Crystal & Space group & Case & Method & Lithium Bader net charge in the minimum-energy state [e] & Li magnetic moment in the lowest-energy configuration [μB] & Relaxation volume in the lowest-energy state [Å^3] & Shortest Li-Nb distance in the lowest-energy state [Å] \\
\hline
Nb (columbium) & Im-3m & vacancy-mediated migration of Li, Nb-site substitutional–vacancy pair, vacancy also on the Nb site & DFT (r2SCAN) & 0.81 & 0 & -12.1 & 2.81 \\